Crystal  Space group  Theory  Result
PrLuO3  Pnma  r²SCAN+rVV10  me* 1.85 m0
W8MnAl  P4/m  r²SCAN  modulus of rigidity 113 GPa; Young's modulus (Y) 296 GPa